Computed values

gas-phase reaction AuMe3(NCMe) → AuMe3 + MeCN, NCMe: acetonitrile / a collision-limit estimate on ωB97M-V//PBE0-D3(BJ) (remark: not checked against measurements) / log10 of an upper bound on the high-pressure rate constant in s⁻¹ at 200 °C 8.6 / log10 of an upper bound on the high-pressure rate constant in s⁻¹ at 300 °C 10.2 / log10 of an upper bound on the high-pressure rate constant in s⁻¹ at 400 °C 11.3
the gas-phase reaction [ZnH(OMe)]2 → 2 ZnH(OMe) / a collision-limit estimate on ωB97M(2)//PBE0-D3(BJ) (remark: not checked against measurements) / log10 of an upper bound on the high-pressure rate constant in s⁻¹ at 200 °C -0.5 / log10 of an upper bound on the high-pressure rate constant in s⁻¹ at 300 °C 2.7 / log10 of an upper bound on the high-pressure rate constant in s⁻¹ at 400 °C 5.0
gas-phase reaction Cr(CO)5(PH3) → Cr(CO)5 + PH3 / a collision-limit estimate on ωB97M(2)//PBE0-D3(BJ) (remark: not checked against measurements) / log10 of an upper bound on the high-pressure rate constant in s⁻¹ at 200 °C -1.0 / log10 of an upper bound on the high-pressure rate constant in s⁻¹ at 300 °C 2.3 / log10 of an upper bound on the high-pressure rate constant in s⁻¹ at 400 °C 4.6
the gas-phase reaction SnCpMe3 → SnMe3 + Cp / a collision-limit estimate on CCSD(T)//PBE0-D3(BJ) (remark: not checked against measurements) / log10 of an upper bound on the high-pressure rate constant in s⁻¹ at 400 °C 0.3
gas-phase reaction ZrCl(OMe)3 → ZrCl(OMe)2 + OMe / a collision-limit estimate on ωB97M-V//PBE0-D3(BJ) (remark: not checked against measurements) / log10 of an upper bound on the high-pressure rate constant in s⁻¹ at 200 °C -32.5 / log10 of an upper bound on the high-pressure rate constant in s⁻¹ at 300 °C -23.4 / log10 of an upper bound on the high-pressure rate constant in s⁻¹ at 400 °C -17.0
gas-phase reaction TaF5(NH3) → TaF5 + NH3 / a collision-limit estimate on ωB97M(2)//PBE0-D3(BJ) (remark: not checked against measurements) / log10 of an upper bound on the high-pressure rate constant in s⁻¹ at 200 °C 2.4 / log10 of an upper bound on the high-pressure rate constant in s⁻¹ at 300 °C 4.9 / log10 of an upper bound on the high-pressure rate constant in s⁻¹ at 400 °C 6.6
gas-phase reaction [AlMeCl2]2 → 2 AlMeCl2 / a collision-limit estimate on ωB97M-V//PBE0-D3(BJ) (remark: not checked against measurements) / log10 of an upper bound on the high-pressure rate constant in s⁻¹ at 200 °C 5.5 / log10 of an upper bound on the high-pressure rate constant in s⁻¹ at 300 °C 7.9 / log10 of an upper bound on the high-pressure rate constant in s⁻¹ at 400 °C 9.6